r2SCAN+rVV10 gives PtTe₂I (P2/m) a volume per atom of 30 A^3/atom. PBE predicts that Rh₂EuSi₂ (I4/mmm) has a volume per atom of 17 A^3/atom.